First-principles data

BaV2O4(SeO3)2·H2O [P21/c] was studied in r2SCAN, where its volume equals 13.9 Å³ per atom.